Calculations on a +2 charged peroxide defect (self-trapped holes) in amorphous indium gallium zinc oxide (In:Ga:Zn = 3:1:2) (on atoms within a few Å of an O site at the top of the valence band, originally bonded to Zn at 1.95 Å, Zn at 2.00 Å, In at 2.08 Å, Zn at 2.39 Å, Fermi level at the conduction band minimum, against the perfect film) with r2SCAN meta-GGA (remark: a learned potential made the glass; not checked against measurements, and a related check on crystals missed; one site in one model) yield a formation energy (charge +2) of 1.61 eV.

Calculations on an In atom (bonded to 6 O at 2.13 to 2.40 Å) in a-InGaZnO4 model prepared by cooling at 3 K/ps (defect-free, quenched sample 1) with r2SCAN meta-GGA (remark: such values missed their lab check, which had only other elements; a learned potential made the glass) yield a quadrupole coupling C_Q of ¹¹⁵In of 155 MHz and a field-gradient asymmetry η of 0.52.

With ωB97M-V//r2SCAN+rVV10, we obtain for the reaction Al(acac)* + F* + Hacac(g) → Al(acac)2* + HF(g) at a top Al atom (originally bonded to 3 O and 3 F) on fluorinated α-Al2O3(0001), θ(F) = 15.3 nm⁻² (1.37 nm² cell) (remark: not checked against measurements; a state may be metastable) a reaction energy of the ligand's uptake of 0.04 eV.

With RPBE//rev-vdW-DF2, we obtain for the elementary step SiBr4* + * → SiBr3* + Br* on tetragonal WSi2(112) with Si termination (remark: not checked against measurements) a reaction energy (each species adsorbed separately) of -1.59 eV.

Calculations on tetragonal molybdenum digermanide with PBEsol + Boltzmann transport with electron-phonon scattering (remark: the same calculation in r2SCAN missed its lab check on Hall coefficients for a constant mean free path) yield an ordinary weak-field Hall coefficient at 295 K (negative if electron-like) (field along a) of -6.25 ×10⁻¹⁰ m³/C, an ordinary weak-field Hall coefficient at 295 K (negative if electron-like) (field along c) of 32.3 ×10⁻¹⁰ m³/C, an ordinary weak-field Hall coefficient at 295 K (negative if electron-like) (averaged over directions) of 6.59 ×10⁻¹⁰ m³/C and a phonon-limited Hall mobility at 295 K (from the means over directions) of 20 cm²/(V s).

Calculations on an isolated system of one neutral bromine atom and one neutral molybdenum atom (lowest electronic state found, spin-unrestricted) with scalar-relativistic r2SCAN (remark: spin-contaminated, so the true ground state's may differ) yield a net number of unpaired spins (0.3 Å apart) of 3.

With r2SCAN-D4/SMD//B3LYP-D4 with no outer waters, we obtain for the reaction of [Cu(H2O)6]²⁺ with C2H4NO2⁻ in water to give [Cu(C2H4NO2)(H2O)3]⁺ and 3 H2O (ligand, in any protonation state: acetohydroxamate) (remark: the same calculation in ωB97M-V/SMD missed its lab check; the method's mean absolute error on like measurements is 8.8 log units) a log10 of the binding constant at 25 °C of 23.4.

With ωB97M-V//ωB97X-D3(BJ), we obtain for the gas-phase dissociation V(O)Me2⁺ → VMe2 + O⁺ (remark: not checked against measurements; unsure, as CCSD(T) disagrees) a dissociation energy at 0 K of 11.85 eV.

Calculations on the gas-phase reaction SiH2Br2 + H2O → SiH2Br(OH) + HBr with CCSD(T)//PBE0-D3(BJ) (remark: not checked against measurements; the barrier from the reactants' complex may be much higher) yield an activation enthalpy at 298 K (one step, from separated reactants) of 52.4 kJ/mol.

With B3LYP-D4/C-PCM with 12 explicit outer waters, we obtain for aqueous [CrO2Cl2(OH)]⁻ (trigonal bipyramidal, singlet) (remark: a species often fell apart among outer waters) a mean bond length from Cr to Cl of 2.391 Å, a mean bond length from Cr to oxo of 1.571 Å, a mean bond length from Cr to hydroxide of 1.771 Å, a number of hydrogen bonds donated to the outer waters of 1 and a number of hydrogen bonds accepted from the outer waters of 4.

With RPBE ΔSCF on r2SCAN+rVV10 geometries, we obtain for a Cl atom (bonded to Al and 2 Ru of the surface; one of 2 alike) of reacted GaCl3 (split into ClGa (on Ru) and 2 × Cl (on Al and Ru)) on bare RuAl(110) (coverage 1.00 per nm²) (remark: its lab check passed, but had no case like this; other products may be lower) a core-level Cl 2p3/2 binding energy (from the Fermi level, calibrated to one measured line) of 198.92 eV.

With harmonic transition-state theory on RPBE//rev-vdW-DF2, we obtain for the reaction Rh(Me-amd)(CO)2* + H* → Rh(CO)2* + HMe-amd* on Si-terminated MnP-type RhSi(011) (axes b < a < c) (HMe-amd: N,N'-dimethylacetamidine, Me-amd: N,N'-dimethylacetamidinate) a log10 of the forward rate constant in s⁻¹ (200 °C, per site at unit coverages) of 7.5, a log10 of the forward rate constant in s⁻¹ (300 °C, per site at unit coverages) of 8.4, a log10 of the forward rate constant in s⁻¹ (400 °C, per site at unit coverages) of 9.1 and a log10 of the backward rate constant in s⁻¹ (300 °C, per site at unit coverages) of -0.1.